DFT results

formula  case  functional  remark  core-level Co 2p3/2 binding-energy shift (relative to the substrate's own line) [eV]
clean Co(0001)  surface Co atom (bonded to 9 Co, and to S of the adsorbate; 0.1 Å above the adsorbate-free surface's top heavy atom; one of 2 alike) beside intact adsorbed BuSH, coverage 1.19 per nm²  PBEsol ΔSCF on r2SCAN+rVV10 geometries  its lab check passed, but had no case like this; at best metastable, as a reacted form is lower; about the mean of a spin-split line  -0.14